{"formula": "α-cristobalite SiO2(101) with 4.9 single silanols per nm²", "case": "band of the Hf-O stretch of O bonded to Ge and Hf (mixed with the skeletal bend at Ge bonded to four O; one mode per cell) at the reacting site after the step Ge-O-H* + Hf(NMe2)4 → Ge-O-Hf(NMe2)3* + HNMe2 (earlier: GeCl4 binds at O-H and loses Cl as HCl, then H2O replaces the grafted group's Cl with OH, releasing HCl (three times)), 1.6 nm² cell", "xc": "DFT (PBEsol)", "remark": "not checked against measurements; the product may have lower forms; less sure, as it couples to atoms that were held; rough, from few k-points", "in-plane infrared intensity Ix + Iy per cell [km/mol]": 120}
{"formula": "β-Si3N4(0001) with 6.0 NH2/nm² and 6.0 NH/nm²", "case": "band of the rock of NH2 bonded to Si (one mode per cell) at the reacting site after the step N-H* + N-HfCl3* → (N)2HfCl2* + HCl (earlier: HfCl4 binds at N-H and loses Cl as HCl), computational cell 1.5 nm² in area", "xc": "rev-vdW-DF2", "remark": "not checked against measurements; the product may have lower forms", "IR intensity per cell with the field normal to the surface [km/mol]": 0.1}
{"formula": "otherwise hydrogen-terminated Si(111) surface", "case": "band of the antisymmetric deformation of GeH3 bonded to Si (4 modes per cell) at the reacting site after the step Ge2H6(g) → GeH3* + GeH3* (at two neighbouring top atoms (bare Si and bare Si)), computational cell 1.2 nm² in area", "xc": "DFT (PBEsol)", "remark": "not checked against measurements; the product may have lower forms", "IR intensity per cell with the field normal to the surface [km/mol]": 0.3}